Computed values

DFT (PBEsol) predicts that V3Al (Cmcm) has a bulk modulus of 172 GPa.
DFT (r2SCAN) predicts that LiPtPd2 (P4/mmm) has a bulk modulus of 155 GPa.